Calculated properties

According to Boltzmann equation in r2SCAN+rVV10, barium hafnium sulfide (#62) (temperature: 100) has a directionally averaged lattice thermal conductivity κ_L at 100 K from the r2SCAN phonon BTE of 5.46 W/mK, a smallest principal value of the lattice thermal conductivity tensor at 100 K from the Boltzmann transport equation with r²SCAN of 4.94 W/mK, a lattice thermal conductivity anisotropy ratio κ_max/κ_min at 100 K (BTE, r2SCAN) of 1.17, a r2SCAN BTE mode-averaged phonon linewidth normalized by frequency at 100 K of 1.07 % and a coherence fraction κ_C/(κ_P + κ_C) at 100 K from r2SCAN BTE calculations of 3.46 %.
According to Boltzmann equation in r2SCAN+rVV10, Ag₂AlBS₄ (#82) (temperature: 100) has a directionally averaged lattice thermal conductivity κ_L at 100 K from the r2SCAN phonon BTE of 4.16 W/mK, a smallest principal value of the lattice thermal conductivity tensor at 100 K from the Boltzmann transport equation with r²SCAN of 3.34 W/mK, a lattice thermal conductivity anisotropy ratio κ_max/κ_min at 100 K (BTE, r2SCAN) of 1.37, a r2SCAN BTE mode-averaged phonon linewidth normalized by frequency at 100 K of 1.10 % and a coherence fraction κ_C/(κ_P + κ_C) at 100 K from r2SCAN BTE calculations of 1.04 %.
According to Boltzmann equation in r2SCAN+rVV10, Ag₂BeSnSe₄ (#82) (temperature: 100, grain: 2) has a directionally averaged lattice thermal conductivity κ_L at 100 K from the r2SCAN phonon BTE of 2.71 W/mK, a smallest principal value of the lattice thermal conductivity tensor at 100 K from the Boltzmann transport equation with r²SCAN of 2.28 W/mK, a lattice thermal conductivity anisotropy ratio κ_max/κ_min at 100 K (BTE, r2SCAN) of 1.28, a r2SCAN BTE mode-averaged phonon linewidth normalized by frequency at 100 K of 1.30 %, a coherence fraction κ_C/(κ_P + κ_C) at 100 K from r2SCAN BTE calculations of 2.00 % and an average lattice thermal conductivity at 100 K for a grain size of 2 nm (BTE, r2SCAN) of 0.270 W/mK.